First-principles data

Task: estimate the PBEsol result for Cd5S3SeTe [R3m] (remark: without LO-TO splitting).
Answer: top optical phonon 287 cm⁻¹

Q: What does PBEsol give for the (100) surface of MnTaGe4 [C2/m] (4.1 Å film)?
A: The calculated band gap is 0.00 eV.